r²SCAN+rVV10 predicts that Ga2MgTeSe3 (P1) has an average vibrational frequency of the magnesium atoms of 240 cm⁻¹, an average vibrational frequency of the gallium atoms of 173 cm⁻¹, an average vibrational frequency of the tellurium atoms of 109 cm⁻¹ and an average vibrational frequency of the selenium atoms of 145 cm⁻¹.
DFT-r2SCAN gives TiCu2Rb2S4 (P4_2/mcm) a vib. free energy (50 K) of 33 meV per atom, a vib. free energy (100 K) of 29 meV per atom, a vib. free energy (200 K) of 8 meV per atom, a vib. free energy (298 K) of -23 meV per atom, a vib. free energy (600 K) of -159 meV per atom and a vib. free energy (1000 K) of -399 meV per atom.
r²SCAN+SOC predicts that ordered W0.25Mo0.75SeS (P3m1) (remark: The undoped crystal's own electrons and holes change the coefficient by 10 μV/K or more up to 10¹⁸ per cm³ at 600 K and up to 10¹⁹ at 900 K, and the second set's often at heavier doping and lower temperature too. Those values hang on the gap, and on giving electrons and holes the same relaxation time. r2SCAN usually makes a gap too narrow. HSE06 gives these bands a gap of 0.90 eV) has an a-axis electrical conductivity per relaxation time σ/τ of the undoped material at 300 K of 2.7e-05 ×10¹⁸ per Ω m s, an a-axis electrical conductivity per relaxation time σ/τ of the undoped material at 600 K of 0.020 ×10¹⁸ per Ω m s and an a-axis electrical conductivity per relaxation time σ/τ of the undoped material at 900 K of 0.23 ×10¹⁸ per Ω m s.
DFT-r2SCAN predicts that CuWO4 (P-1) (at 600 K) has a median heat-carrier MFP of 16 nm, a κ-weighted median phonon speed of 2.6 km/s and a median lifetime of the phonons responsible for heat conduction of 5.5 ps.
DFT-r2SCAN predicts that LiGe2N3 (Cmc2_1) (at 300 K) has a κL ∥ a (within one 100 nm grain) of 16 W/(m K), an intragrain lattice thermal conductivity along b for a grain size of 100 nm of 19 W/(m K) and a c-axis κph within one 100 nm crystallite of 24 W/(m K).
DFT-r2SCAN predicts that Ba2GeS3F2 (Pnma) (at 600 K) has a cubic force at classical thermal amplitudes (% of harmonic) of 28, a Γ_4ph as a percentage of Γ_total for heat-carrying phonons of 11 and a percentage of lattice thermal conductivity from wave-like tunnelling of 15.
DFT-r2SCAN gives InMgLi2 (Fm-3m) a superconducting gap Δ of 0.025 meV, a λL of 34 nm, a superconducting coherence length of 6300 nm, a renormalized Sommerfeld coefficient γ0(1 + λep) of 3.7 mJ/(K² mol of formula units), a D(EF) including both spins of 0.29 per eV per atom and a plasma energy ħω_p of 6.7 eV.
DFT-r2SCAN predicts that Ga5AgSe4S4 (P-42m) (remark: without LO-TO splitting) has an ω_max(Γ) of 361 cm⁻¹.